First-principles data

At the PBEsol ΔSCF on r2SCAN+rVV10 geometries level, a surface Ti atom (bonded to 5 N, and to F of the adsorbate; 0.1 Å below the adsorbate-free surface's top heavy atom; one of 2 alike) beside intact adsorbed CF3COOH on pristine TiN (100) facet (coverage 0.86 per nm²) (remark: its lab check passed, but had no case like this; its calibration, in a metal, may not carry over; at best metastable, as a reacted form is lower) shows a core-level Ti 2p3/2 binding energy (from the Fermi level, calibrated to one measured line) of 454.73 eV.
At the r2SCAN ΔSCF on r2SCAN+rVV10 geometries level, a surface Ti atom (bonded to 6 Si, and to 5 C of the adsorbate; 0.5 Å above the adsorbate-free surface's top heavy atom) beside intact adsorbed Pt(MeCp)Me3 on pristine (001) facet of C54-type TiSi2 (coverage 0.64 per nm²) (remark: its lab check passed, but had no case like this; the thin slab distorts; the surface is metastable, as it has a lower form; partly dissociated, with a bond stretched by over 18%; its calibration, in a metal, may not carry over; at best metastable, as a reacted form is lower) shows a core-level Ti 2p3/2 binding energy (from the Fermi level, calibrated to one measured line) of 454.25 eV.